DFT results

crystal; space group; system; theory; remark; surface energy [J m⁻²]
(001)-oriented RuMn4W5 surface; P4/mmm, No. 123; -; r²SCAN; -; 2.95
(213)-oriented GaTcFe2 surface; I4/mmm, No. 139; -; r²SCAN; -; 1.93
(01-12)-oriented Sr2SF2 surface; P-3m1, No. 164; -; r²SCAN; -; 0.54
(11-23)-oriented AlSc3O6 surface; R-3, No. 148; -; PBEsol; -; 1.45
(0001)-oriented Mn3Ta surface; P3m1, No. 156; -; r²SCAN; -; 2.32
(01-15)-oriented Al4Pt2Mn surface; R-3m, No. 166; -; r²SCAN; -; 1.36
(211)-oriented Ni4Co4Fe surface; I4/mmm, No. 139; -; r²SCAN; -; 2.56
(10-12)-oriented NaK2Cl3 surface; P-3m1, No. 164; -; r²SCAN; -; 0.15
(10-11)-oriented Al2CaSb2O7 surface; R32, No. 155; -; r²SCAN; may be polar; 1.47
MgSnO3; R3c; (01-15) surface; r²SCAN; may be polar; 1.92
(110)-oriented FeSb2O6 surface; P42/mnm, No. 136; -; r²SCAN; -; 0.79
BaGdCuO2(BO3); P4bm; (100) surface; r²SCAN; -; 1.10
(103)-oriented Ti2ScN3 surface; Immm, No. 71; -; r²SCAN; -; 1.45
TaV5C4; C2/m; (11-2) surface; r²SCAN; -; 2.06
(011)-oriented SnAl2O4 surface; Ama2, No. 40; -; r2SCAN+rVV10; may be polar; 1.40
(001)-oriented AlTi4Si7 surface; I-4m2, No. 119; -; r²SCAN; -; 1.76
(012)-oriented GaBiO3 surface; Pcca, No. 54; -; r²SCAN; -; 0.65
(10-12)-oriented Zn2Ir3Si surface; P-3m1, No. 164; -; r²SCAN; -; 1.87
(310)-oriented Cd2HgSe2S surface; Cmc21, No. 36; -; r2SCAN+rVV10; -; 0.40
(11-22)-oriented Ta4Ba3O12 surface; P-6m2, No. 187; -; r²SCAN; -; 1.00
Gd2IrHg; Fm-3m; (100) surface; r2SCAN+rVV10; -; 1.32
(110)-oriented Ti4Mn3CaO12 surface; Im-3, No. 204; -; r²SCAN; -; 1.20
(10-11)-oriented Sn2SrBa3O6 surface; P-3m1, No. 164; -; r²SCAN; perhaps lowered by a distortion; 0.64
(111)-oriented A15 Nb3Ge surface; Pm-3n, No. 223; -; r²SCAN; -; 2.03
(111)-oriented La3CaH8 surface; Pm-3m, No. 221; -; r²SCAN; -; 0.59
MgZn3O4; I4/mmm; (001) surface; r²SCAN; -; 0.90
(311)-oriented NbCa6O8 surface; Fm-3m, No. 225; -; r²SCAN; may be polar; 1.09
orthorhombic SiSe2; Ibam; (010) surface; r2SCAN+rVV10; -; 0.14
(01-12)-oriented NaBS2 surface; R-3c, No. 167; -; r2SCAN+rVV10; -; 0.29
CaCu5-type LaNi5; P6/mmm; (10-10) surface; r²SCAN; -; 1.84
(110)-oriented CuMgAs surface; F-43m, No. 216; -; r²SCAN; perhaps lowered by a distortion; 0.89
(110)-oriented NiCsO2 surface; C2/m, No. 12; -; r²SCAN; -; 0.17